Computed values

- Ga9Pd2Sr3 in Immm: DFT-r2SCAN E_f -0.56 eV/atom
- ZnPdZr6 in Pm-3: DFT-r2SCAN E_f -0.20 eV/atom
- Mg11Y3 in Immm: DFT-r2SCAN E_f -0.03 eV/atom
- IrLiCsF6 in P312: DFT-r2SCAN E_f -2.38 eV/atom
- RhNiCsF6 in P312: r2SCAN+U E_f -2.29 eV/atom
- PuRbO3Cl in P21/m: r2SCAN+U E_f -2.48 eV/atom
- AlCuPtIr in F-43m: DFT-r2SCAN E_f -0.58 eV/atom
- CaNiMoO9P2 in Pnma: r2SCAN+U E_f -2.48 eV/atom
- CrHfGe2 in Pbam: DFT-r2SCAN E_f -0.40 eV/atom
- Nb4TaC4 in I4/m: DFT-r2SCAN E_f -0.66 eV/atom
- Rh6CaGe3Sb in P-6m2: DFT-r2SCAN E_f -0.66 eV/atom
- Ag5Ga7 in C2/m: DFT-r2SCAN E_f 0.12 eV/atom
- GaPt2BaGe in P4/nmm: DFT-r2SCAN E_f -0.83 eV/atom
- KCoMnS3 in P21/m: DFT-r2SCAN E_f -0.94 eV/atom
- SnAuCa2 in P4/mmm: DFT-r2SCAN E_f -0.75 eV/atom
- U2Tl3NaS6 in C2/m: r2SCAN+rVV10 E_f -1.25 eV/atom